Computed values

1. ZrTiN2 (space group No. 187), initial symmetry P-6m2: WC (remark: doubtful) mean Fermi velocity 4.172 10⁵ m/s
2. SrCa6Sn (space group No. 123): SevenNet-0 (machine-learned potential) (remark: without LO-TO splitting) top optical phonon 162 cm-1
3. cubic CaZrO3 (space group Pm-3m): PBE0 theoretical smallest direct gap 6.110 eV
4. PbSiGe2 (space group No. 156): PET-MAD-S 1.6 (machine-learned potential) (remark: without LO-TO splitting) top optical phonon 384 cm-1
5. Pb2ZrTiO6 (space group No. 160): r2SCAN meta-GGA mean electron mass 1.34 m_e
6. TaNbN2 (space group No. 8): PW91 (remark: doubtful: it includes the strain energy of another functional's geometry) energy of formation -1.17 eV/atom
7. Y3InN4 (space group No. 166): DFT (PBE) density 6.351 g/cm³, mean distance to the nearest neighbour 2.421 Å, lattice constant a 3.458 Å, lattice constant c 33.15 Å, mean distance from the In site to its 6 nearest neighbours 2.406 Å
8. Sb2Te3 (space group No. 166), (0001) biaxial strain, ε = +1%: PBE+D3(BJ) lowest optical phonon at the zone centre (negative if imaginary) 52.01 cm⁻¹
9. Au3Cu5O4 (space group No. 5): mBJ mean electron mass 1.11 m_e
10. PtPdGeSi (space group No. 99): PET-OMat-S (machine-learned potential) volume 15.6 Å³/atom
11. In2SbI (space group No. 186), (0001) biaxial strain, ε = +1%: PBE+D3(BJ) energy relative to the unstrained cell 1.117 meV/atom, mean in-plane stress, positive in tension 0.431 GPa
12. WSeTe (space group No. 186), (0001) biaxial strain, ε = -0.75%: PBE+D3(BJ) volume 21.7 Å³/atom
13. Hf2GeSiO8 (space group No. 156): DFT (PBE) hole mass (harmonic mean over directions) 1.463 m_e
14. Sc2Ge2Te5 (space group P-3m1): GLLB-SC theoretical band gap 1.15 eV
15. AgCu5Al6 (space group No. 47): r2SCAN+SOC (remark: doubtful: it includes the strain energy of another functional's geometry) energy of formation -0.13 eV/atom
16. SnGeO4 (space group No. 65), sheared by +5.4% between the [001] and [010] axes: DFT (PBE) energy relative to the unstrained cell 7.124 meV/atom, shear stress 3.741 GPa